{"compound": "bixbyite diindium trioxide", "system": "substitutional Ir on the In site, charge +2, spin 1, on the In site with 6 O at a mean 2.18 Å, about Ci symmetry, nucleus: In with 6 O at 2.10 to 2.41 Å, 3.39 Å from the atom with the most spin, mean of 2 alike", "method": "r2SCAN on HSE06 geometries", "remark": "the isotropic part lacks core polarization", "A_iso(¹¹⁵In) [MHz]": 49.3, "¹¹⁵In dipolar hyperfine coupling T (A∥ = A_iso + 2T) [MHz]": 4.07}
{"compound": "zinc blende indium monophosphide", "system": "defect pair of an In vacancy and substitutional S on the P site, charge 0, spin 1, about Cs symmetry, nucleus: In with 4 P at 2.55 to 2.57 Å, 2.55 Å from the atom with the most spin, mean of 2 alike", "method": "HSE06 hybrid DFT", "remark": "the ground state is unsure; the isotropic part lacks core polarization", "A_iso(¹¹⁵In) [MHz]": -50.3, "¹¹⁵In dipolar hyperfine coupling T (A∥ = A_iso + 2T) [MHz]": 1.72}
{"compound": "InGaZnO4", "space_group": "P2/m", "system": "Ir on Ga's site, Ga and Zn ordered in rows, charge 0, spin 1, about Cs symmetry, nucleus: In with 6 O at 2.16 to 2.25 Å, 3.72 Å from the atom with the most spin", "method": "HSE06 hybrid DFT", "remark": "the isotropic part lacks core polarization", "A_iso(¹¹⁵In) [MHz]": 2.99, "¹¹⁵In dipolar hyperfine coupling T (A∥ = A_iso + 2T) [MHz]": 0.43}